DFT results

crystal	symmetry	theory	ΔEf [eV per atom]
TaTiSi2	Pmmm	DFT (PBEsol)	-0.47